With PBE, we obtain for InGaAl4N6 in Cm a lattice constant a of 11.83 Å, a lattice constant b of 3.206 Å, a lattice constant c of 7.613 Å and a β of the conventional cell of 104.7 °. With r2SCAN, we obtain for hcp Y in P63/mmc a lattice constant a of 3.686 Å, a lattice constant c of 5.694 Å, a density of 4.408 g/cm³, a mean distance to the nearest neighbour of 3.554 Å and a shortest distance between two atoms of 3.554 Å. Measurements on it find a = 3.648 Å (α, powder, minor phase in V-Ti-Cr-Fe alloy, XRD Rietveld refinement) and a density of 4.47 g/cm³ (hcp, 298 K). With PBEsol, we obtain for Sb replacing Se (site 1 of 2) in monoclinic Cd3Se2Te in P2_1, no. 4 (1 in 8) a lattice constant a of 4.383 Å, a lattice constant b of 7.256 Å, a lattice constant c of 11.73 Å, a mean distance from the doped site to its 4 nearest neighbours of 2.732 Å and a change in volume per atom of 1.410 %. Calculations on Sb substituting for Nb (site 2 of 2) in TaNb3C4 in P-6m2 (1 in 12) with PBEsol yield a lattice constant a of 3.685 Å, a lattice constant c of 8.887 Å, a mean distance from the doped site to its 5 nearest neighbours of 2.195 Å and a change in volume per atom of 1.248 %. Calculations on Ni substituting for Co (12-fold site) in VWCo2Si2 in Pmc21 (12.5% Ni) with PBEsol yield a lattice constant a of 3.535 Å, a lattice constant b of 6.821 Å, a lattice constant c of 5.970 Å, a mean distance from the doped site to its 12 nearest neighbours of 2.572 Å and a change in volume per atom of 0.200 %. Calculations on monoclinic ordered Bi2Se2.5Te0.5 in C2/m, no. 12 with PBE+D3(BJ) yield a lattice constant a of 19.27 Å, a lattice constant b of 4.185 Å, a lattice constant c of 7.245 Å, a density of 7.782 g/cm³, a mean distance to the nearest neighbour of 2.920 Å and a β of the conventional cell of 97.21 °. Calculations on trigonal ordered CdS0.5Se0.5 in P3m1, no. 156 with PBEsol yield a lattice constant a of 4.204 Å, a lattice constant c of 6.865 Å, a density of 5.308 g/cm³, a mean distance to the nearest neighbour of 2.548 Å and a shortest distance between two atoms of 2.520 Å. Calculations on Ga2Al2N3As in Pm with PBEsol yield a lattice constant a of 5.454 Å, a lattice constant b of 3.330 Å, a lattice constant c of 5.886 Å and a β of the conventional cell of 90.03 °. Calculations on Co3O4 in Fd-3m with PBE yield a lattice constant a of 8.115 Å. Experiment gives it a = 8.09 Å (H1_1 (spinel type), diffraction). Calculations on N replacing O (2-fold site) in α-bismuth niobate (1 in 32) with PBE yield a lattice constant a of 5.812 Å, a lattice constant b of 11.87 Å, a lattice constant c of 5.084 Å, a mean distance from the doped site to its nearest neighbour of 2.052 Å and a change in volume per atom of 0.738 %. With PBEsol, we obtain for a sheet of B2CTe a lattice constant a of 3.057 Å and a height between the outermost atoms of 3.062 Å. With PBEsol, we obtain for Ga replacing Ge (site 4 of 6) in triclinic Ge6STe5 in P1, no. 1 (1 in 12) a lattice constant a of 4.137 Å, a lattice constant b of 7.134 Å, a lattice constant c of 10.85 Å, a mean distance from the doped site to its 6 nearest neighbours of 2.949 Å and a change in volume per atom of -1.351 %.